Simulation summary

H6TeO6 (P2_1/c, no. 14); r2SCAN+rVV10; effective electron mass m*e (∥ [101]): 0.51 mₑ; me* along b: 0.64 mₑ; effective electron mass at 15° to the [10−1] direction: 0.70 mₑ
NbKCs2Te4 (I-42m, no. 121); r2SCAN+rVV10 shifted to the HSE06 gap; zero-frequency electronic refractive index: 2.38; electronic dielectric constant: 5.64; n(589 nm): 2.92; static electronic birefringence: 0.019; Δn(589 nm): 0.068; direct absorption edge (α = 1 μm⁻¹): 1.83 eV